First-principles data

Crystal	Symmetry	System	Functional	Remark	Substitutional energy [eV]
MgHg2Te3	Cm	I substituting for Te (next to 2 Hg and 2 Mg), 1 in 18	r2SCAN meta-GGA	doubtful	0.22
Sr3MoO6	R-3	K substituting for Sr, 1 in 12	DFT (PBEsol)	-	4.48